DFT results

* FeCu$_{8}$ intermetallic in No. 139: optB88-vdW (remark: not the ground state; doubtful: it includes the strain energy of another functional's geometry) formation energy from the elements 0.09 eV per atom
* Au3Ag6In2 in C2/m: GGA-PBEsol formation energy from the elements -0.11 eV per atom
* ScZr2Ni2 in P4/mbm: GGA-PBEsol formation energy from the elements -0.38 eV per atom
* Li4H16As3PC4O12 in P1: r2SCAN+D3(BJ) (remark: doubtful: the cell isn't fully relaxed) formation energy from the elements -1.10 eV per atom
* iron cobalt tin silicide (Fe$_{4}$Co$_{2}$SnSi) in No. 115: OFR2 (remark: doubtful: it includes the strain energy of another functional's geometry) formation energy from the elements -0.15 eV per atom
* MgHf$_{2}$Ir$_{3}$ intermetallic in No. 123: HSE (remark: doubtful: it includes the strain energy of another functional's geometry) formation energy from the elements -0.94 eV per atom
* Y$_{6}$C$_{3}$Br$_{4}$Cl$_{2}$ in No. 2: SG4 (remark: doubtful: it includes the strain energy of another functional's geometry) formation energy from the elements -1.43 eV per atom
* Ba2Cu6P3 in P-62m: r²SCAN formation energy from the elements -0.53 eV per atom